First-principles data

[r²SCAN+U and HSE06] Zr11VO24 (space group Pmm2): ε_inf = 4.85, vibrational part of the static dielectric constant = 48.0, real part of the refractive index = 2.20, birefringence = 0.115, normal-incidence reflectivity from ε∞ = 0.141, optical polarizability = 54.1 Å³ per formula unit